r2SCAN on HSE06 geometries predicts that the tungsten-scandium pair (W(Hf)–Sc(Hf)) in monoclinic HfO2 (P21/c) (charge +2, spin 1/2, about C1 symmetry, nucleus: O with 2 Hf at 2.14 to 2.25 Å and 1 Sc at 2.18 Å, with the most spin) (remark: in a test radical the isotropic part was over 25% off the all-electron value) has an isotropic ¹⁷O hyperfine constant A_iso of -83.3 MHz and an anisotropic ¹⁷O hyperfine coupling constant b (A∥ = a + 2b) of -106 MHz. PBEsol on HSE06 geometries predicts that bismuth incorporated on the indium sublattice (Bi(In)) in cubic In2O3 (charge +1, spin 1/2, on the In site with 6 O at a mean 2.19 Å, about C2 symmetry, nucleus: O with 3 In at 2.17 to 2.26 Å and 1 Bi at 2.23 Å, 2.23 Å from the atom with the most spin, mean of 2 alike) has an isotropic ¹⁷O hyperfine constant A_iso of -40.6 MHz, an anisotropic ¹⁷O hyperfine coupling constant b (A∥ = a + 2b) of -13.7 MHz and an integrated spin magnetization in the atom's Voronoi volume of 0.090 electrons. HSE predicts that cobalt incorporated on the titanium sublattice (Co(Ti)) in antiferrodistortive TiSrO3 (charge 0, spin 1/2, about C1 symmetry, nucleus: O with 1 Ti at 1.92 Å, 1 Co at 1.94 Å and 4 Sr at 2.67 to 2.78 Å, 1.94 Å from the atom with the most spin) (remark: some of the distortion may be the host's own) has an isotropic ¹⁷O hyperfine constant A_iso of -3.03 MHz, an anisotropic ¹⁷O hyperfine coupling constant b (A∥ = a + 2b) of -4.57 MHz, a quadrupolar coupling constant χ of oxygen-17 of -4.93 MHz, an asymmetry of the EFG tensor of 0.13, an integrated spin magnetization in the atom's Voronoi volume of 0.005 electrons and a p-orbital spin population in the atom's PAW sphere of 0.002 electrons. DD-PBE0 on HSE06 geometries gives the vacancy-nitrogen pair (V(La)–N(O)) in hexagonal La2O3 (charge -3, spin 1/2, on the O site with 6 La at a mean 2.73 Å, about C1 symmetry, nucleus: O with 4 La at 2.36 to 2.40 Å, 3.0 Å from the atom with the most spin) an isotropic ¹⁷O hyperfine constant A_iso of -0.13 MHz, an anisotropic ¹⁷O hyperfine coupling constant b (A∥ = a + 2b) of -0.90 MHz, a quadrupolar coupling constant χ of oxygen-17 of 0.31 MHz and an integrated spin magnetization in the atom's Voronoi volume of 0.004 electrons.